| compound | symmetry | case | functional | remark | result | lab value |
|---|---|---|---|---|---|---|
| CaCu5-type LaCu5 | P6/mmm | - | DFT (LDA) | - | density of states N(E) averaged over approximately E_F ± 0.2 eV 0.693 states/eV per atom | - |
| TiNiGeSi | Pmn21 | +2.25% shear strain between [001] and [100] | DFT (LDA) | - | density of states N(E) averaged over approximately E_F ± 0.2 eV 0.341 states/eV per atom | - |
| gray tin (tin) | - | - | DFT-PBEsol | doubtful | density of states N(E) averaged over approximately E_F ± 0.2 eV 0.063 states/eV per atom | - |
| VHI | P6₃/mmc | under 6 GPa | DFT-PBE | - | density of states N(E) averaged over approximately E_F ± 0.2 eV 1.082 states/eV per atom; spin polarization near the Fermi level 100 %; maximum atom-resolved spin moment 2.418 Bohr magnetons | - |
| InGa3AsSb3 | R3m | - | DFT-PBE | doubtful | density of states N(E) averaged over approximately E_F ± 0.2 eV 0.029 states/eV per atom | - |
| β-Sn-type indium antimonide | - | - | DFT (LDA) | - | density of states N(E) averaged over approximately E_F ± 0.2 eV 0.418 states/eV per atom; Fermi velocity averaged over the Fermi surface 11.67 10⁵ m/s | - |
| TaTiB₂ | R-3m | - | DFT-PBEsol | - | density of states N(E) averaged over approximately E_F ± 0.2 eV 0.354 states/eV per atom; Fermi velocity averaged over the Fermi surface 6.727 10⁵ m/s | - |
| GeSiCSn | Cm | (001) biaxial strain, ε = +1.5% | DFT-r2SCAN | - | density of states N(E) averaged over approximately E_F ± 0.2 eV 0.256 states/eV per atom; E_strain 3.268 meV/atom; half-trace of the in-plane stress tensor (compression negative) 2.035 GPa | - |
| AlLu₃N | Pm-3m | - | DFT-PBEsol | - | density of states N(E) averaged over approximately E_F ± 0.2 eV 0.370 states/eV per atom | - |
| Ga₅AsSb₄ | P4/mmm | in the In₅AsSb₄ lattice | DFT (LDA) | - | density of states N(E) averaged over approximately E_F ± 0.2 eV 0.492 states/eV per atom | - |
| Ni | Fm-3m | - | DFT-PBEsol | - | density of states N(E) averaged over approximately E_F ± 0.2 eV 1.618 states/eV per atom; Fermi velocity averaged over the Fermi surface 2.964 10⁵ m/s; spin polarization near the Fermi level -79.58 %; G_VRH 111.6 GPa; Hill Young's modulus E_H 288.6 GPa; elastic stiffness coefficient c11 325.2 GPa | shear modulus = 77 GPa (approximate), Young's modulus = 210 GPa (approximate), C11 = 247 GPa (cubic, single crystal, 298 K) |
| Al₂Mg₂Sr | Cm | - | DFT-PBE | - | density of states N(E) averaged over approximately E_F ± 0.2 eV 0.418 states/eV per atom | - |